Calculated properties

Formula & Case & Method & Remark & Result \\
\hline
a-HfO$_2$ (6.7 OH/nm²) & O atom (in CHO2; bonded to C, and to Hf of the surface; one of 2 alike) of reacted HCOOH (split into CHO2 (on Hf) and H (on O)), surface concentration Γ = 0.84 nm⁻² & HSE06 ΔSCF on r2SCAN+rVV10 geometries & its lab check passed, but had no case like this; one small patch, and a learned potential made the glass; other products may be lower & O 1s BE (vs. E$_{vac}$ of the adsorbate-free surface, one-point calibration to experiment) 536.28 eV; binding energy offset of the oxygen 1s photoemission peak from the substrate's own peak 1.94 eV \\
(101)-oriented α-cristobalite SiO$_2$ with a single-silanol surface concentration of 4.9 × 10¹⁴ cm⁻² & O atom (in Cl3H2HfO3Zr; bonded to H, Zr and Hf) of the adsorbed product of the step Zr-O-H* + HfCl4 → Zr-O-HfCl3* + HCl (earlier: ZrCl4 binds at O-H and loses Cl as HCl, then H2O replaces the grafted group's Cl with OH, releasing HCl (three times)), surface concentration Γ = 0.61 nm⁻² & PBEsol ΔSCF on r2SCAN+rVV10 geometries & its lab check passed, but had no case like this; the product may have lower forms & O 1s BE (vs. E$_{vac}$ of the adsorbate-free surface, one-point calibration to experiment) 538.45 eV; binding energy offset of the oxygen 1s photoemission peak from the substrate's own peak 0.51 eV \\
hydroxylated α-Al$_2$O$_3$(0001) slab carrying 15.3 bridging OH groups per square nanometer of surface & surface O atom (bonded to 2 Al, and to Al of the adsorbate; accepting an H bond from O; 0.1 Å above the adsorbate-free surface's top heavy atom) beside the adsorbed product of the step O-AlEt2* + H2O → O-AlEt(OH)* + C2H6 (earlier: AlEt3 monomer binds at O-H and loses Et as C2H6), surface concentration Γ = 0.73 nm⁻² & r2SCAN ΔSCF on r2SCAN+rVV10 geometries & its lab check passed, but had no case like this; the product may have lower forms & O 1s BE (vs. E$_{vac}$ of the adsorbate-free surface, one-point calibration to experiment) 534.15 eV; binding energy offset of the oxygen 1s photoemission peak from the substrate's own peak -0.09 eV; O 1s BE shift from the substrate line (initial-state part only) -0.44 eV; final-state term of ΔE$_B$(O 1s) relative to the substrate peak 0.35 eV \\